Simulation summary

According to HSE06, Li$_4$IrO$_4$ (I4/m, No. 87) (remark: not the ground state; doubtful) has a max. atomic spin moment m$_s$ of 1.540 Bohr magnetons. At the r²SCAN level, Nb on the Zn site in chalcopyrite-type zinc germanium phosphide (site fraction 1/8) shows a max. atomic spin moment m$_s$ of 0.615 Bohr magnetons. At the LDA+U level, a two-dimensional crystal of chromium(III) oxychloride (Pmmn, No. 59) (2 monolayers) shows a max. atomic spin moment m$_s$ of 2.907 Bohr magnetons. According to r²SCAN+rVV10, Li$_2$MgCoF$_6$ (R3, No. 146) has a max. atomic spin moment m$_s$ of 2.767 Bohr magnetons. According to TASK, Hf2Zr2VS10 (C2/m) has a max. atomic spin moment m$_s$ of 1.313 Bohr magnetons. According to r²SCAN, Cr$_2$ZnC (P6$_3$/mmc, No. 194) (remark: doubtful) has a max. atomic spin moment m$_s$ of 1.447 Bohr magnetons. At the r²SCAN level, a neutral vacancy on the As sublattice (site 3 of 4) in Ga$_7$AlP$_4$As$_4$ (R3m, No. 160) (cell size N$_{atoms}$ = 48) shows a max. atomic spin moment m$_s$ of 0.110 Bohr magnetons. According to HSEsol, Li$_2$UN$_2$ (P-3m1, No. 164) has a max. atomic spin moment m$_s$ of 1.604 Bohr magnetons. According to GGA-PBEsol, a (100)-oriented surface of CaMnF$_6$ (C2/m, No. 12) (7.8 Å thick) (remark: doubtful: the result may have an error that comes from the set-up or the analysis) has a max. atomic spin moment m$_s$ of 2.406 Bohr magnetons. At the GGA-PBEsol level, monoclinic Bi2CeLi3 (C2/m, no. 12) shows a max. atomic spin moment m$_s$ of 0.920 Bohr magnetons. According to r²SCAN, CsCoF$_3$ (P6$_3$/mmc, No. 194) has a max. atomic spin moment m$_s$ of 2.671 Bohr magnetons. At the r²SCAN level, S on the O site in Ba$_2$OsBiO$_6$ (R-3, No. 148) (site fraction 1/18) (remark: not the ground state) shows a max. atomic spin moment m$_s$ of 1.609 Bohr magnetons.